Computed values

1. adlayer of iPr-amd on Al/Ni-terminated NiAl(110), 1.64 nm² cell, iPr-amd: N,N'-diisopropylacetamidinate: rev-vdW-DF2 (remark: a forced packing, past saturation) work function at an adsorbate density of 2.4 nm⁻² 2.91 eV, average QTAIM (Bader) charge per adsorbate at 2.4 nm⁻² -0.89 e
2. CH3 adsorbed on Co/Si-terminated CoSi(100), 1.17 nm² cell: rev-vdW-DF2 (remark: the surface itself rearranges) work function at an adsorbate density of 11.1 nm⁻² 4.39 eV, average QTAIM (Bader) charge per adsorbate at 11.1 nm⁻² -0.47 e, work function at an adsorbate density of 11.9 nm⁻² 4.41 eV, average QTAIM (Bader) charge per adsorbate at 11.9 nm⁻² -0.48 e
3. pseudomorphic tantalum on a bare MgO (100) surface, 1 monolayer: r2SCAN+rVV10 E_vac − E_F 4.85 eV, shortest distance between the first layer and substrate O atoms 2.21 Å, atoms-in-molecules (AIM) charge per atom of the first layer -0.05 e, surface-layer spin moment per atom, magnitude, from Hirshfeld analysis 0.40 μ_B, d-band center of the topmost atomic layer (E_F = 0) 0.88 eV
4. pseudomorphic Co on Ag(110), 1 monolayer: r2SCAN+rVV10 E_vac − E_F 4.21 eV, shortest distance between the first layer and substrate Ag atoms 2.59 Å, atoms-in-molecules (AIM) charge per atom of the first layer 0.21 e, surface-layer spin moment per atom, magnitude, from Hirshfeld analysis 2.08 μ_B, d-band center of the topmost atomic layer (E_F = 0) -1.23 eV
5. orthorhombic platinum silicide (No. 62), suspended (001)-oriented film, 0.6 nm in thickness,, 8 atomic layers, both faces Si-terminated and cut 0.66 Å above the next Pt layer: r²SCAN (remark: this method missed its lab check on elements' work functions) electron work function 4.81 eV
6. adlayer of atomic N on N-terminated ε-TaN(10-11), 1.12 nm² cell: rev-vdW-DF2 (remark: the surface itself rearranges; lies above a mixture of thinner and denser layers in rev-vdW-DF2) work function at an adsorbate density of 8.0 nm⁻² 5.49 eV, average QTAIM (Bader) charge per adsorbate at 8.0 nm⁻² -1.20 e, work function at an adsorbate density of 8.9 nm⁻² 5.47 eV, average QTAIM (Bader) charge per adsorbate at 8.9 nm⁻² -1.18 e
7. adsorbed layer of Cl atoms on Mo(111), 1.2 nm² cell: rev-vdW-DF2 (remark: the surface itself rearranges) work function at an adsorbate density of 15.0 nm⁻² 6.43 eV, average QTAIM (Bader) charge per adsorbate at 15.0 nm⁻² -0.48 e
8. cubic IrAl (No. 221), freestanding nanowire (growth direction [100], diameter 0.96 nm), 16 atoms per repeat, as Al8Ir8: r²SCAN (remark: this method missed its lab check on elements' work functions) electron work function 4.58 eV
9. clean Al(110) surface after uptake of 4.4 Cl atoms/nm², 0.90 nm² cell: rev-vdW-DF2//r2SCAN+rVV10 (remark: r2SCAN+rVV10 missed its lab check on level shifts) φ 5.25 eV, work function shift with respect to the unmodified surface 1.00 eV
10. coherently strained Ru on Au(100), 2 monolayers: r2SCAN+rVV10 E_vac − E_F 4.65 eV, shortest distance between the first layer and substrate Au atoms 2.89 Å, atoms-in-molecules (AIM) charge per atom of the first layer 0.18 e, surface-layer spin moment per atom, magnitude, from Hirshfeld analysis 0.87 μ_B, d-band center of the topmost atomic layer (E_F = 0) -1.44 eV
11. cubic platinum (No. 225), freestanding nanowire (growth direction [110], diameter 0.74 nm), 8 atoms per repeat: RPBE on rescaled PBEsol geometries (remark: this method missed its lab check on elements' work functions) electron work function 5.30 eV
12. hexagonal ruthenium (No. 194), freestanding nanowire (growth direction [0001], diameter 1.22 nm), 37 atoms per repeat: PBEsol on rescaled r2SCAN geometries (remark: this method missed its lab check on elements' work functions) electron work function 4.70 eV
13. coherently strained Ti on Ir(110), 3 monolayers: r2SCAN+rVV10 E_vac − E_F 3.39 eV, shortest distance between the first layer and substrate Ir atoms 2.66 Å, surface-layer spin moment per atom, magnitude, from Hirshfeld analysis 0.43 μ_B, d-band center of the topmost atomic layer (E_F = 0) 1.22 eV
14. adsorbed layer of P atoms on Cu(111), 0.9 nm² cell: rev-vdW-DF2 work function at an adsorbate density of 15.5 nm⁻² 4.81 eV, average QTAIM (Bader) charge per adsorbate at 15.5 nm⁻² -0.09 e
15. NiSi (Pnma), free-standing 0.84 nm thick (001) film, 12 atomic layers, both faces Si-terminated and cut 0.59 Å above the next Ni layer, with 5.9 H atoms/nm² adsorbed in an ordered layer on the top face: r²SCAN (remark: this method missed its lab check on elements' work functions) work function Φ averaged over both faces 4.70 eV
16. tetragonal copper dialuminide (No. 140), suspended (110)-oriented film, 0.99 nm in thickness,, 9 atomic layers, both faces Al-terminated and cut 1.35 Å above the next Al layer, with 4.9 N atoms/nm² adsorbed in an ordered layer on the top face: r²SCAN (remark: this method missed its lab check on elements' work functions) work function Φ averaged over both faces 4.49 eV
17. adlayer of Cp on Si-terminated TiSi(210) (axes b < c < a), 0.97 nm² cell: rev-vdW-DF2 (remark: a forced packing, past saturation) work function at an adsorbate density of 5.1 nm⁻² 4.06 eV, average QTAIM (Bader) charge per adsorbate at 5.1 nm⁻² -0.56 e
18. an adlayer of atomic Si on Si-terminated Mo5Si3(110), 1.01 nm² cell: rev-vdW-DF2 work function at an adsorbate density of 8.0 nm⁻² 4.93 eV, average QTAIM (Bader) charge per adsorbate at 8.0 nm⁻² 0.00 e, work function at an adsorbate density of 11.9 nm⁻² 4.49 eV, average QTAIM (Bader) charge per adsorbate at 11.9 nm⁻² 0.00 e, work function at an adsorbate density of 13.9 nm⁻² 4.40 eV, average QTAIM (Bader) charge per adsorbate at 13.9 nm⁻² 0.00 e
19. an adlayer of N(CH3)2 on Al-terminated γ-TiAl(110), 1.37 nm² cell: rev-vdW-DF2 (remark: the surface itself rearranges) work function at an adsorbate density of 6.6 nm⁻² 3.44 eV, average QTAIM (Bader) charge per adsorbate at 6.6 nm⁻² -0.87 e
20. TiN (Fm-3m), free-standing 1.8 nm thick (110) film, 12 atomic layers: RPBE on rescaled r2SCAN geometries (remark: this method missed its lab check on elements' work functions) electron work function 2.92 eV
21. overlayer of CH2CHCH2 on Si-terminated NiSi2(111), 1.15 nm² cell: rev-vdW-DF2 work function at an adsorbate density of 0.9 nm⁻² 4.25 eV, average QTAIM (Bader) charge per adsorbate at 0.9 nm⁻² -0.66 e, work function at an adsorbate density of 1.7 nm⁻² 4.11 eV, average QTAIM (Bader) charge per adsorbate at 1.7 nm⁻² -1.67 e, work function at an adsorbate density of 7.8 nm⁻² 4.03 eV, average QTAIM (Bader) charge per adsorbate at 7.8 nm⁻² -0.59 e
22. adsorbed layer of N atoms on Ir(111), 1.03 nm² cell: rev-vdW-DF2 work function at an adsorbate density of 7.8 nm⁻² 6.30 eV, average QTAIM (Bader) charge per adsorbate at 7.8 nm⁻² -0.67 e, work function at an adsorbate density of 9.7 nm⁻² 6.52 eV, average QTAIM (Bader) charge per adsorbate at 9.7 nm⁻² -0.64 e, work function at an adsorbate density of 11.6 nm⁻² 6.80 eV, average QTAIM (Bader) charge per adsorbate at 11.6 nm⁻² -0.62 e
23. surface-bound SiF on the (211) facet of rhodium, 1.07 nm² cell: rev-vdW-DF2 work function at an adsorbate density of 7.5 nm⁻² 6.35 eV, average QTAIM (Bader) charge per adsorbate at 7.5 nm⁻² 0.68 e, work function at an adsorbate density of 9.4 nm⁻² 6.36 eV, average QTAIM (Bader) charge per adsorbate at 9.4 nm⁻² 0.69 e, work function at an adsorbate density of 11.2 nm⁻² 6.45 eV, average QTAIM (Bader) charge per adsorbate at 11.2 nm⁻² 0.69 e
24. adlayer of ScCp on Sc/Si-terminated ScSi(010) (axes c < a < b), 1.16 nm² cell: rev-vdW-DF2 (remark: lies above a mixture of thinner and denser layers in rev-vdW-DF2) work function at an adsorbate density of 1.7 nm⁻² 3.03 eV, work function at an adsorbate density of 2.6 nm⁻² 3.02 eV